DFT results

Formula & Case & Functional & Rhodium-carbon distance in the activated complex (bond being broken) [Å] & ν‡ (magnitude of the imaginary frequency, fixed slab) [1/cm] & q$_{ads}$(TS), net Bader charge [e] & Zero-point vibrational energy correction to the forward reaction barrier [eV] \\
\hline
the reaction Rh(acac)(CO)* → Rh(acac)* + CO* on Rh(111) & acac: acetylacetonate & rev-vdW-DF2 & 2.60 & 70 & -0.19 & -0.02 \\
dissociation step *Rh(C$_{2}$H$_{4}$)(CO)$_{2}$ → *Rh(CO)$_{2}$ + *C$_{2}$H$_{4}$ on the (110) facet of RhAl terminated by both Al and Rh & - & rev-vdW-DF2 & 3.15 & 34 & -1.17 & -0.07 \\